Computed values

Within r2SCAN, Sc5RuPd4 in P4/mmm is found to have a DOS within ~0.2 eV of E_F of 0.483 states/eV per atom, a Hill-averaged shear modulus G_H of 49.05 GPa, a Young's modulus E in the Hill approximation of 130.3 GPa, a single-crystal elastic constant C11 of 201.4 GPa, a single-crystal elastic constant C12 of 87.50 GPa and a single-crystal elastic constant C13 of 93.61 GPa.

Within HSE06, Ir5Ni3 in I-4m2 is found to have a DOS within ~0.2 eV of E_F of 1.105 states/eV per atom.

Within LDA, Ta4N5 in I4/m (-3% (100) biaxial strain) is found to have a DOS within ~0.2 eV of E_F of 0.184 states/eV per atom.

Within TASK, beta-Cr2N (P = 12 GPa) is found to have a DOS within ~0.2 eV of E_F of 0.959 states/eV per atom.

YGaSnSi in P4/mmm (+3% biaxial strain parallel to (110), zero out-of-plane strain) was studied in PBEsol, where its DOS within ~0.2 eV of E_F equals 0.428 states/eV per atom, its strain energy equals 17.83 meV per atom and its mean in-plane normal stress in the tension-positive convention equals 4.379 GPa.

Within r2SCAN-L, PtNi4Zn in Cmmm (FM spin arrangement) is found to have a DOS within ~0.2 eV of E_F of 1.032 states/eV per atom, a spin polarisation of the electronic states near the Fermi level of -61.38 % and a maximum site-projected spin moment of 0.544 μ_B.

Within r2SCAN, Zr3Ti3GaBi2 in P-62m (+0.8% (0001) biaxial strain) is found to have a DOS within ~0.2 eV of E_F of 0.293 states/eV per atom, a strain energy of 1.504 meV per atom and a mean in-plane normal stress in the tension-positive convention of 1.624 GPa.

Within PBEsol, EuHgPb in P6_3mc (remark: doubtful) is found to have a DOS within ~0.2 eV of E_F of 0.872 states/eV per atom.

In2AlAsSb2 in F222 (+2% axial strain in the [001] direction) was studied in PBEsol, where its DOS within ~0.2 eV of E_F equals 0.402 states/eV per atom, its strain energy equals 2.553 meV per atom and its uniaxial stress σ (positive in tension) equals 1.669 GPa.

Within rev-vdW-DF2, BSe in P63/mmc is found to have a DOS within ~0.2 eV of E_F of 0.200 states/eV per atom, a mean Fermi speed of 10.59 10⁵ m/s and an E − E(R-3m) of 1146 meV per atom.

Within OFR2, Ir3Te4 in R-3m is found to have a DOS within ~0.2 eV of E_F of 0.909 states/eV per atom.

Within r2SCAN, NbVNi6 in P-6m2 is found to have a DOS within ~0.2 eV of E_F of 0.697 states/eV per atom.